{"formula": "surface-hydroxylated m-HfO2(001) (7.6 OH_br/nm²)", "case": "Xe atom (bonded to 2 F) of intact adsorbed XeF2, adsorbed at a surface density of 0.95 × 10¹⁴ per cm²", "xc": "r2SCAN+rVV10", "remark": "at best metastable, as a reacted form is lower", "length of the shortest xenon–fluorine bond [Å]": 1.97, "largest bonded Xe–F distance [Å]": 2.08, "perpendicular height above the outermost heavy atom of the adsorbate-free substrate [Å]": 2.3}